First-principles data

Crystal	Space group	Case	Functional	Remark	Result
BaCoTaO$_{5}$	C2/c	(110) face, 10.6-Å-thick slab	HSE03	-	E$_{vac}$ − E$_{VBM}$ 5.62 eV
Hf$_{2}$RuAl$_{3}$	P6$_{3}$/mmc	(10$\bar{1}$0) face, 4.5-Å-thick slab	DFT (PBEsol)	-	work function 3.71 eV
V$_{4}$W$_{3}$Mn	P4/mmm	(110) face, 4.2-Å-thick slab	r2SCAN meta-GGA	-	electronic density of states near the Fermi level (within about 0.2 eV) 1.396 states/eV per atom
CaSc$_{4}$NiO$_{8}$	R3m	neutral vacant nickel site (VNi), periodic cell with 56 atoms	HSE12s	-	calculated energy separation between the highest filled and lowest empty states 2.312 eV; net magnetic moment of the simulation cell (spin only) 4 Bohr magnetons; largest on-site spin moment 1.768 Bohr magnetons
CaFeC	-	(100) film, about 12 Å thick (on the ordered crystal's own axes)	DFT-LDA	-	work function 3.60 eV
CuAg$_{3}$Cd$_{2}$Ge$_{2}$Te$_{8}$	C2	-	r2SCAN meta-GGA	-	enthalpy of mixing ΔH$_{mix}$ from the I$\bar{4}$2m end members Cu$_{2}$CdGeTe$_{4}$ and Ag$_{2}$CdGeTe$_{4}$ 2.623 meV per atom
W3MoO12	Pmm2	Ta substituting for W (site 2 of 2), 1 in 6	PET-OMAD-S (machine-learned potential)	-	substitutional energy -0.93 eV
TiNiAl$_{2}$	Cmcm	(001) face, 12.5-Å-thick slab	DFT (PBEsol)	-	electronic density of states near the Fermi level (within about 0.2 eV) 0.798 states/eV per atom
K$_{3}$Cl$_{2}$I	P$\bar{3}$m1	(11$\bar{2}$0) face, 11.4-Å-thick slab	HLE16	-	E$_{vac}$ − E$_{VBM}$ 6.22 eV
Ca$_{4}$N$_{2}$ClI	R$\bar{3}$m	(11$\bar{2}$0) face, 3.7-Å-thick slab	DFT (PBEsol)	-	electron affinity (EA) 1.80 eV
BaS$_{3}$ (barium trisulfide)	Aea2	(100) face, 13.7-Å-thick slab	PET-MAD-S 1.6+D3(BJ) (machine-learned potential)	-	surface energy σ 0.39 J/m^2
Sc5GeS5	C2/m	-	DFT-LDA	doubtful: it includes the strain energy of another functional's geometry	E$_{form}$ -1.97 eV per atom
InGa$_{2}$Al$_{5}$As$_{8}$	Cm	boron substitutional on aluminum (BAl) (site 1 of 5), 1/10 substitution	DFT (PBEsol)	-	calculated widest band gap in the vicinity of the Fermi level 0.648 eV; calculated energy separation between the highest filled and lowest empty states 0.648 eV
Tl2Ga2S3Te	Pm	-	HSE06 hybrid DFT	doubtful: it relaxed to a cell whose proportions differ from the given one's by over 8%	V/N 27.4 Å³ per atom
ThOsSi$_{3}$	I4mm	(100) face, 6.3-Å-thick slab	DFT (PBEsol)	-	electronic density of states near the Fermi level (within about 0.2 eV) 0.403 states/eV per atom
CsNa$_{2}$F$_{3}$	Immm	(010) face, 9.1-Å-thick slab	HSE06 hybrid DFT	-	surface energy σ 0.27 J/m^2